First-principles data

CH3C(C)CH2 adsorbed on Mo(110)
functional: optB88-vdW//rev-vdW-DF2
remark: the same calculation in rev-vdW-DF2 missed its lab check
E_f (vs. CH₄(g), H₂(g)): 2.35 eV

diamond-cubic germanium, Co(Ge)
functional: DD-RSH-CAM
remark: a further charge may be stable; this method missed its lab check
highest stable charge state: 0.00 e

the gas-phase dissociation AlMe2(AsH3) → AlMe2 + AsH3
functional: B2GP-PLYP-D3(BJ)//ωB97X-D3(BJ)
remark: not checked against measurements
BDE at 0 K: 0.31 eV

cyclo[C(CH₃)(SiH₃)CHCHCHCH]/PtSi(011), Si-terminated (axes b < a < c)
functional: rev-vdW-DF2
remark: this method missed its lab check
E_ads (negative if bound): -1.81 eV
formation energy (gas-phase references: CH₄, SiH₄, H₂): 4.80 eV

gas-phase encounter complex of WF₆ and Si(NH₂)₃ leading to WF₅ and SiF(NH₂)₃, doublet; second reactant: a molecular model of a K centre, which is a threefold Si with an unpaired electron; surface modeled: silicon nitride
functional: PW6B95-D3(BJ)//ωB97X-D3(BJ)
remark: not checked against measurements; strong spin-orbit coupling is left out
enthalpy change from the free reactants at 298 K: -15.3 kJ mol⁻¹

stepped Si(001)-2x1:H surface, SB steps, rebonded edge structure, reaction BCl3(g) + H* → BCl2* + HCl(g) (exchange with a surface group; the two bonds swap partners) at a surface Si atom that is rebonded to a step, 4.73 nm² cell
functional: ωB97M-V//r2SCAN+rVV10
remark: not checked against measurements
activation energy from the adsorbed state: 1.72 eV
ETS relative to separated reactants: 1.35 eV
reverse activation energy from the adsorbed products: 0.98 eV
Ea,overall incl. desorption (largest energy increase from any state to a later one): 1.72 eV

C(CH₂CH₃)(SiH₃)CHCHCHCH ring adsorbed on Ni/Si-terminated NiSi(111)
functional: optB88-vdW//rev-vdW-DF2
remark: the same calculation in rev-vdW-DF2 missed its lab check; some starts fell apart, so it may be short-lived
E_ads (negative if bound): -1.71 eV
formation energy (gas-phase references: CH₄, SiH₄, H₂): 5.47 eV

Se vacancy with added 2 F near the interface of amorphous HfO2 on monolayer WSe2, 1.6 Å into the monolayer WSe2 from interface 1
functional: HISS
remark: one site in one model; not checked against measurements
passivation reaction energy (negative if exothermic) exchanging atoms with F2 molecules (Fermi level at mid-gap of monolayer WSe2): -7.88 eV
passivation reaction energy (negative if exothermic) from 2 HF, releasing H2 (Fermi level at mid-gap of monolayer WSe2): -1.80 eV

the reaction SiF2CH3* → CH3* + SiF2* on Si-terminated NiSi2(111)
functional: rev-vdW-DF2
remark: not checked against measurements
reaction energy with each species adsorbed separately: 0.24 eV

O₃* on β-Ga₂O₃(010) fluorinated with 2.9 on-top and 8.7 bridging F per nm², coverage 0.73 per nm², intact
functional: r2SCAN+rVV10
remark: the surface is metastable, as it has a lower form
shortest bond from adsorbate O to surface Ga: 2.08 angstrom
maximum change in O–O bond length upon adsorption: 0.052 angstrom

clean Ru(0001) surface, N atom (bonded to 2 H and N, and to Ru of the surface; one of 2 alike) of intact adsorbed N2H4, coverage 0.99 per nm²
functional: r2SCAN+rVV10
length of the N–H bond: 1.02 angstrom
N–N bond length: 1.47 angstrom
length of the N-Ru bond to the substrate: 2.19 angstrom
vertical offset Δz from the highest non-H atom of the pre-adsorption surface: 2.1 angstrom

clean W(110) surface, reaction HfCp(NMe2)3 → C11H22HfN3* + H* (by C-H scission; HfCp(NMe2)3 = (cyclopentadienyl)tris(dimethylamido)hafnium) at a full inhibitor layer of ethanethiol (bound by EtSH → C2H5S* + ½ H2; 6.1 per nm²), 1.48 nm² cell, gas at 10 Pa
functional: transition-state theory on optB88-vdW//r2SCAN+rVV10
remark: not checked against measurements; an unconfirmed saddle; with estimated vibrations
activation energy of the reaction from the adsorbed state, from the local Arrhenius slope at 250 °C: 2.74 eV
log10(k/s⁻¹) from the adsorbed state at 250 °C: -18.2
log10 of the reaction probability per surface collision at 250 °C: -32.8